When a silicon vacancy (V$_\text{Si}$) in LaSi$_{2}$ (lanthanum disilicide) in I4$_{1}$/amd, no. 141 is calculated with RPBE (remark: the same calculation in r2SCAN missed its lab check on diffusion in compounds), the migration barrier (in the basal plane) is 0.42 eV, the activation energy of diffusion, formation plus migration (in the basal plane, stoichiometric crystal at 300 °C) is 1.14 eV, the migration barrier (along c) is 0.48 eV and the activation energy of diffusion, formation plus migration (along c, stoichiometric crystal at 300 °C) is 1.20 eV.